Simulation summary

Compound	Symmetry	Case	Theory	Remark	Surface energy [J/m²]
CoNbP	P-62m, hexagonal	(10-10) surface plane, 20.8 Å thick film	HSE06	doubtful: it includes the strain energy of another functional's geometry	2.91
Ti2Mo3Si4	P21/c	(010) surface, 13.2 Å film	PET-OMAD-S (machine-learned potential)	-	2.42
PtSrBaO$_3$	C2/m, monoclinic	(100) surface plane, 12.9 Å thick film	HSE06	-	0.54
Ni$_2$Fe$_3$	Pmna, orthorhombic	(100) surface plane, 8.0 Å thick film	MACE-MPA-0 (machine-learned potential)	-	2.21
ordered Ba$_{0.5}$Sr$_{1.5}$Zn	C2/m, monoclinic	(110) surface plane, 8.6 Å thick film	PBEsol	-	0.54
SrNiSi2	R3m	(11-20) surface, 3.9 Å film	r²SCAN	-	1.02
RuLa$_2$Si	R3m, rhombohedral	(11-20) surface plane, 10.4 Å thick film	r²SCAN	-	0.95
Pd$_3$Ti$_5$	P4/mmm, tetragonal	(110) surface plane, 10.2 Å thick film	r²SCAN	-	1.99
CaMg5Cu2	Immm	(010) surface, 4.1 Å film	PET-MAD-S 1.6 (machine-learned potential)	-	0.79
Fe$_2$YbGe$_2$	I4/mmm, tetragonal	(100) surface plane, 7.7 Å thick film	SevenNet-l3i5 (machine-learned potential)	-	1.10
LuCsTe$_2$	R-3m, rhombohedral	(11-20) surface plane, 8.8 Å thick film	r²SCAN	-	0.36
bismuth orthoniobate	C2/c, monoclinic	(010) surface plane, 5.6 Å thick film	PBEsol	-	0.88
GaZnTa$_4$C$_2$	P-6m2, hexagonal	(11-20) surface plane, 6.2 Å thick film	PBEsol	-	2.90
Sc2HfB6	P6/mmm	(10-10) surface, 18.8 Å film	PBEsol	-	3.35
Ag4Zn	C2/m	(001) surface, 9.0 Å film	PBEsol	-	1.25
Li3CeBi2	P-3m1	(10-10) surface, 12.1 Å film	HSEsol	doubtful: it includes the strain energy of another functional's geometry	0.94
PtCaAs	Pmc2$_1$, orthorhombic	(110) surface plane, 3.9 Å thick film	PET-OMat-S (machine-learned potential)	-	0.66
Ru$_5$Nb$_3$Ti$_2$	C2/m, monoclinic	(100) surface plane, 6.5 Å thick film	SevenNet-l3i5 (machine-learned potential)	-	1.56
Zr2TiN	P63/mmc	(11-20) surface, 4.8 Å film	HISS	doubtful: it includes the strain energy of another functional's geometry	2.19
AuZn5	P21/m	(010) surface, 12.0 Å film	HSE12s	doubtful: it includes the strain energy of another functional's geometry	0.93
Cu$_7$Ni$_3$	C2/m, monoclinic	(110) surface plane, 10.2 Å thick film	r²SCAN+rVV10	-	2.45
Cs2SnCl4Br2	I4/mmm	(100) surface, 3.8 Å film	N12	doubtful: it includes the strain energy of another functional's geometry	0.05
lead diselenide	I4/mcm, tetragonal	(100) surface plane, 6.4 Å thick film	PBEsol	-	0.38
Co$_4$HfGe$_6$	I-42m, tetragonal	(001) surface plane, 12.8 Å thick film	PBEsol	-	1.43